Calculated properties

[r2SCAN+rVV10] orthorhombic GaPbSr5N3 (Pnma, No. 62): calculated band gap = 0.08 eV
[r²SCAN] monoclinic Ti2Al2CsF15 (C2, No. 5): shear modulus = 20 GPa, Young's modulus = 47 GPa
[HSE06] Fr2Pd3Se4 (Fmmm): calculated least direct gap = 2.16 eV, calculated band gap with spin-orbit coupling = 1.84 eV
[r²SCAN] tetragonal RhAcAsO (102) surface (P4/nmm, No. 129): adsorption energy of whole H2 in r2SCAN = -0.10 eV